formula; symmetry; case; method; remark; highest-frequency Γ mode without LO–TO splitting [cm-1]
GeSb2Se4; -; freestanding sheet; DFT (PBEsol); without LO-TO splitting; 220
cubic CuLi2Sb; F-43m; biaxial ε∥ = -1%, (001) plane; revPBE; without LO-TO splitting; 347
In5PAs4; R3m; -; DFT (PBEsol); without LO-TO splitting; 307
B19′ NiTi; -; -4.5% biaxial strain in (010), no Poisson relaxation; MEAM (force field); "doubtful: it relaxed to a cell whose proportions differ from the given one's by over 8%; without LO-TO splitting"; 336
hexagonal PbSn; P6_3/mmc; -; PET-MAD-S 1.6 (machine-learned potential); without LO-TO splitting; 90
ordered Mo0.5W0.5Te2; -; freestanding sheet, under an in-plane biaxial strain of -1.5%; Stillinger-Weber (force field); without LO-TO splitting; 315
InNbO2S2; Cmmm; -; PET-MAD-S 1.6 (machine-learned potential); without LO-TO splitting; 674
monoclinic ordered MgS0.6Se0.4; Cm; -; PET-OMat-S (machine-learned potential); without LO-TO splitting; 353